DFT results

When Se_S (site 7 of 7) in ordered WS1.75Te0.25 (space group Pm, no. 6) (substituted fraction x = 1/28) is calculated with HSE06+D3(BJ) (remark: doubtful: it includes the strain energy of another functional's geometry), the substitution energy is 0.6 eV.
We ran BEEF-vdW on In substituting for Si in γ-Y2Si2O7 (space group P21/c) (1 in 8) (remark: doubtful: it includes the strain energy of another functional's geometry) and found that its substitution energy is 7.3 eV.
We ran r2SCAN+rVV10 on Fe substituting for Co (9-fold site) in Co5Sn7 (space group I4mm) (1 in 15) and found that its substitution energy is 0.8 eV.
We ran BEEF-vdW on N substituting for C (site 1 of 4) in Si7C4Ge3 (space group P1) (1 in 8) (remark: doubtful: it includes the strain energy of another functional's geometry) and found that its substitution energy is -0.5 eV.
We ran HSE06 on Zn_Cu in GdAuCu4 (space group F-43m, no. 216) (substituted fraction x = 1/16) (remark: doubtful: it includes the strain energy of another functional's geometry) and found that its substitution energy is -0.3 eV.
When P_O (site 2 of 4) in Ti3SnO8 (space group P2, no. 3) (substituted fraction x = 1/16) is calculated with r2SCAN+rVV10, the substitution energy is 7.2 eV.
When Cu substituting for Ta in TaB2 (space group P-3m1) (1 in 18) is calculated with r2SCAN+SOC, the substitution energy is 2.0 eV.
When W_Al in zinc-blende aluminium phosphide (substituted fraction x = 1/27) is calculated with r2SCAN+D3(BJ)-ATM (remark: doubtful: it includes the strain energy of another functional's geometry), the substitution energy is 3.8 eV.
When Al_Cd (site 2 of 6) in cadmium(II) oxide (space group P3m1, no. 156) (substituted fraction x = 1/24) is calculated with r²SCAN, the substitution energy is -4.8 eV.
When Sb substituting for As in In2PAs (space group P4/mmm) (1 in 8) is calculated with GGA-PBEsol, the substitution energy is 0.4 eV.
When Fe_Pt in A15 V3Pt (substituted fraction x = 1/8) is calculated with GGA-PBEsol, the substitution energy is 0.8 eV.
When B_Si (site 2 of 5) in Sn2Si5 (space group C2/m, no. 12) (substituted fraction x = 1/30) is calculated with LDA (remark: doubtful: it includes the strain energy of another functional's geometry), the substitution energy is 1.2 eV.
When Se_Ge in Ge2N2O (space group Cm, no. 8) (substituted fraction x = 1/12) is calculated with GGA-PBEsol (remark: doubtful: it relaxed to a cell whose proportions differ from the given one's by over 8%), the substitution energy is 4.3 eV.
When Rh_Sb in permingeatite (Cu3SbSe4) (substituted fraction x = 1/4) is calculated with r2SCAN+SOC (remark: doubtful: it includes the strain energy of another functional's geometry), the substitution energy is 0.2 eV.
When P substituting for B in AlB2-type YB2 (space group P6/mmm) (1 in 16) is calculated with SevenNet-l3i5 (machine-learned potential), the substitution energy is -1.3 eV.
We ran HSE06 on Mn_V in 211 MAX phase vanadium aluminium carbide (substituted fraction x = 1/16) and found that its substitution energy is 3.1 eV.
When Hf substituting for Pd in kotulskite (PdTe) (space group P63/mmc) (1 in 16) is calculated with MS-PBEl (remark: doubtful: it includes the strain energy of another functional's geometry), the substitution energy is -0.2 eV.
When Sb substituting for S (site 2 of 3) in In2S3 (space group P1) (1 in 21) is calculated with rVV10, the substitution energy is 2.3 eV.
When As_N (site 3 of 4) in ordered Sc0.875Al0.125N (space group P2/m, no. 10) (substituted fraction x = 1/16) is calculated with vdW-DF2 (remark: doubtful: it includes the strain energy of another functional's geometry), the substitution energy is 4.6 eV.
We ran SevenNet-0 (machine-learned potential) on Mo substituting for V (site 2 of 3) in V5S8 (space group C2/m) (1 in 10) and found that its substitution energy is 0.4 eV.
When Ta_Ti (site 5 of 5) in Ti7VSi8 (space group Pmmm, no. 47) (substituted fraction x = 1/14) is calculated with PET-OMat-S (machine-learned potential), the substitution energy is 0.7 eV.
When Ni_Pt in Pt3In8Ga (space group Pm-3m, no. 221) (substituted fraction x = 1/6) is calculated with MACE-MPA-0 (machine-learned potential), the substitution energy is 1.2 eV.
We ran SevenNet-l3i5 (machine-learned potential) on Ag_Ni in L10 NiPt (space group P4/mmm, no. 123) (substituted fraction x = 1/16) and found that its substitution energy is 1.0 eV.
When Au_Cu (site 1 of 4) in zeta-Cu10Sn3 (space group P63/m, no. 176) (substituted fraction x = 1/20) is calculated with PET-OMat-S (machine-learned potential), the substitution energy is -0.1 eV.
We ran r²SCAN on As_In in tetragonal AIS (substituted fraction x = 1/10) and found that its substitution energy is 2.7 eV.
We ran MACE-MPA-0 (machine-learned potential) on Pb_Al (site 5 of 5) in Ag3Al5 (space group P4mm, no. 99) (substituted fraction x = 1/20) and found that its substitution energy is 1.2 eV.
We ran vdW-DF2 on Y_Zr in K2Li2ZrTe4 (space group C2, no. 5) (substituted fraction x = 1/4) (remark: doubtful: it includes the strain energy of another functional's geometry) and found that its substitution energy is 0.1 eV.
We ran GGA-PBEsol on Ge_Ga (10-fold site) in BaZn2Ga6 (space group P4/mmm, no. 123) (substituted fraction x = 1/24) and found that its substitution energy is 0.3 eV.
When In_Se in plumboselite (Pb3SeO5) (substituted fraction x = 1/4) is calculated with r2SCAN+rVV10, the substitution energy is 0.6 eV.
When Al_Si in A15 W3Si (space group Pm-3n, no. 223) (substituted fraction x = 1/8) is calculated with r2SCAN-L (remark: doubtful: it includes the strain energy of another functional's geometry), the substitution energy is -0.5 eV.
When Cd_Ag (site 1 of 4) in Ag5Al7 (space group Pm, no. 6) (substituted fraction x = 1/10) is calculated with r2SCAN+rVV10+SOC, the substitution energy is 0.5 eV.
When W substituting for V in α-Cu3V2O8 (space group P-1) (1 in 4) is calculated with r²SCAN, the substitution energy is 0.7 eV.